When the reaction Hf(NMe2)4 → Hf(NMe2)3* + NMe2* (Hf(NMe2)4 = tetrakis(dimethylamido)hafnium) at a full inhibitor layer of 3-hexyne (bound by hexyne → C6H9* + ½ H2; 2.7 per nm²), less one molecule per cell, on clean Cu(111) (1.48 nm² periodic slab, gas held at 10 Pa) is calculated with transition-state theory on r2SCAN+rVV10 (remark: not checked against measurements; an unconfirmed saddle; the inhibitors move aside, over an unknown barrier; with estimated vibrations), the log10 of the prefactor of the reaction from the adsorbed state in s⁻¹ at 250 °C is 9.9 and the log10 of the rate constant from the adsorbed state in s⁻¹ at 250 °C is -4.8.